Simulation summary

Calculations on an O atom (bonded to 4 Zn; 3.56 Å from the defect) at an O vacancy with one H 2.6 Å away (charge +1; as H on metal; the missing O was bonded to 1 In and 3 Zn; the metals nearest to the vacant site are Zn at 2.4 Å, Zn at 2.6 Å, Zn at 2.7 Å, In at 2.9 Å and Zn at 3.1 Å) in amorphous In-Zn-O with In:Zn = 1:5 with LAK on r2SCAN geometries (remark: such values missed their lab check; a learned potential made the glass; includes a lasting rearrangement of the glass) yield a nuclear quadrupole coupling constant C_Q of ¹⁷O of 1.39 MHz.
Calculations on near-interface oxygen vacancy in a-La$_2$O$_3$/a-SiO$_2$ (1.2 Å into the amorphous SiO2 from interface 1, total charge 0, reaction: Si-Si + a free H atom → Si• + H-Si, or a bridge of H) with HISS + transition-state theory with a kT/h prefactor (remark: one path at one site in one model; not checked against measurements) yield a log10 of the reverse-reaction rate per second with zero-point vibrational energy correction, 125 °C of -1.5 and a log10 of the reverse-reaction rate per second with zero-point vibrational energy correction, 400 °C of 4.6.
Calculations on Br diffusing interstitially in cubic boron arsenide (F$\bar{4}$3m, cubic) (path: the lowest for long-range travel, charge +1) with DFT-r2SCAN (remark: an unconfirmed saddle; not checked against measurements) yield an activation energy for migration of 1.11 eV, an activation volume for migration (positive when the barrier increases with pressure) of 0.9 Å^3, a dE_m/dε for in-plane biaxial strain, (001) plane (ε > 0 in tension, min. over orientations) of -123 meV/%, a strain derivative of the migration barrier for biaxial strain in the (001) plane (tensile positive), maximum over orientations of 209 meV/%, a lower limit over orientations of the slope of hopping barrier versus tensile strain, uniaxial loading along [110] of -60 meV/% and a highest change in migration barrier per unit tensile strain over all orientations, uniaxial stress along [110] of 111 meV/%.
Calculations on an I atom (in HIOSb; bonded to Sb; accepting an H bond from O) of the adsorbed product of the step O-SbI2* + H2O → O-SbI(OH)* + HI (earlier: SbI3 binds at O-H and loses I as HI) on silanol-terminated SiO$_2$ (α-cristobalite, (101) face) with 4.9 single ≡Si–OH sites per nm² (at a coverage of 0.61/nm²) with PBEsol ΔSCF on r2SCAN+rVV10 geometries (remark: not checked against measurements; the product may have lower forms; less sure, as electrons probably drifted into a level that the hole pulls down) yield an I 3d5/2 BE shift (reference: I attached to Sb in SbI$_3$ vapor) of -0.01 eV.